Y3Zn2In4 (space group No. 12) by r2SCAN meta-GGA -> average QTAIM atomic volume of Y 17.8 Å³, average QTAIM atomic volume of Zn 21.2 Å³, average QTAIM atomic volume of In 28.7 Å³
Tl3CmS3 (space group No. 11) by r2SCAN+rVV10 -> calculated energy gap 1.24 eV
Y3Pt4Si4 (space group Immm) by r2SCAN meta-GGA -> (ρλ)_max (worst transport axis) 23.8 ×10⁻¹⁶ Ω m²
ZrNiGa2 (space group No. 63) by r2SCAN meta-GGA -> modulus of the nickel nuclear quadrupole coupling e²Qq/h 13.6 MHz, highest Ni NQR frequency 7.09 MHz, EFG Vzz (Ga) 4.71 ×10²¹ V/m², Ga quadrupolar asymmetry parameter ηQ 0.23, modulus of the gallium nuclear quadrupole coupling e²Qq/h 19.5 MHz, highest Ga NQR frequency 9.82 MHz
Ta5Nb2Co6 (space group R-3m) by r2SCAN meta-GGA -> (ρλ)_max (worst transport axis) 31.5 ×10⁻¹⁶ Ω m²
Rb2U3HfO12 (space group R-3m) by r2SCAN meta-GGA -> in-plane (ab) electron effective mass 12 m₀
Y2TaB6 (space group P6/mmm) by r2SCAN meta-GGA -> average QTAIM atomic volume of Y 12.4 Å³, average QTAIM atomic volume of Ta 13.7 Å³, average QTAIM atomic volume of B 9.9 Å³
MgPd2Pt5 (space group No. 139) by r2SCAN meta-GGA -> volume-normalised absorption cross-section of a small spherical particle in water over 400–700 nm 12 μm²/μm³, volume-normalised absorption cross-section of a small spherical particle in water over 700–1350 nm 2.7 μm²/μm³
Li2CaZrCl8 (space group No. 2) by r2SCAN + spin-orbit coupling -> hole-band spin splitting 0.00 meV, α (VB spin splitting) 0.00 eV Å, spin splitting ΔCB 0.00 meV, SOC-induced spin-splitting parameter α (conduction band) 0.00 eV Å
Hf2TiNi4Si4 (space group No. 71) by r2SCAN meta-GGA (remark: metallic, and in good metals electrons carry most of the heat) -> B/G ratio 1.58, longitudinal acoustic velocity 6.40 km/s, speed of sound (transverse waves) 3.75 km/s, vm 4.16 km/s, Debye temp. 519 K, minimum lattice thermal conductivity 1.4 W m-1 K-1
CdInCrS4 (space group No. 74) by r2SCAN meta-GGA -> me*[100] 0.68 m₀, b-axis electron effective mass 0.68 m₀, me* along c 2.2 m₀
Ni4Rh4Pt (space group No. 139) by r2SCAN meta-GGA -> closest Ni–Ni contact distance 2.58 angstrom, distance between the nearest nickel and rhodium atoms 2.61 angstrom, distance between the nearest rhodium and platinum atoms 2.63 angstrom
GaUBr5 (space group No. 15) by r2SCAN+U -> average volume per atom 38.7 Å³/atom
Nb6FeCu (space group No. 139) by r2SCAN + spin-orbit coupling -> MAE/V 0.33 MJ/m³, MCA energy 0.27 meV per magnetic atom
Cs5PtBi2 (space group R-3m) by r2SCAN+rVV10 -> calculated energy gap 0.00 eV
Mg2Rh5InSi2 (space group P4/mbm) by r2SCAN meta-GGA -> width of the photon-energy range with hyperbolic dispersion 0.00 eV, avg. Im ε_inter for λ from 800 to 2500 nm 33
V5MoRh2 (space group Amm2) by r2SCAN meta-GGA -> shear modulus G 92.3 GPa, tensile modulus 241 GPa, Poisson's ratio (μ) 0.31, mass density 8.50 g/cm^3, K 208 GPa, universal anisotropic index 0.17
Zr2NiCu (space group No. 6) by r2SCAN meta-GGA -> mean net atomic charge of Zr from Bader analysis 1.40 e, mean net atomic charge of Ni from Bader analysis -1.46 e, mean net atomic charge of Cu from Bader analysis -1.34 e
Lu5Re2C7 (space group Cmmm) by r2SCAN meta-GGA -> (ρλ)_max (worst transport axis) 126 ×10⁻¹⁶ Ω m²
Cs2Li2P2Se6 (space group No. 12) by r2SCAN+rVV10 -> density of states effective mass for electrons 1.2 m₀, effective density of states in the conduction band at room temperature 3.2e+19 cm⁻³, energy separation to the next conduction band 0.36 eV, hole effective mass 1.2 m₀, hole DOS effective mass 1.6 m₀, effective valence band density of states (300 K) 5.1e+19 cm⁻³
Pd4Te (space group No. 43) by r2SCAN meta-GGA -> real dielectric function ε1(633 nm) -3.2, dielectric loss factor ε″ at 633 nm wavelength 21
manganese tetrafluoroborate (Mn(BF4)2) (space group No. 12) by r2SCAN+U+rVV10 (remark: elastically unstable) -> elastic stiffness C11 53.7 GPa, elastic stiffness C12 11.5 GPa, elastic stiffness C13 28.5 GPa, elastic stiffness C22 26.7 GPa, elastic stiffness C23 25.5 GPa, elastic stiffness C33 107 GPa
Cs2LiCmAt6 (space group No. 225) by r2SCAN+rVV10 -> separation of the two highest valence bands in the VBM spin channel 0.00 eV
Cs2S2O6 (space group P63mc) by GW (G0W0@r2SCAN) -> calculated Eg^dir 8.69 eV, quasiparticle renormalization factor Z at the VBM 0.82, QP weight at the CBM 0.88, calculated energy gap including spin-orbit interaction 8.69 eV, calculated minimum vertical band gap in the presence of SOC 8.69 eV